Nb3Re2C (space group P4132), (100) surface; r²SCAN; work function 3.96 eV
hexagonal zirconium iron silicide ZrFe3Si2 (space group P6/mmm, No. 191), (10-11) facet; r²SCAN; work function 4.38 eV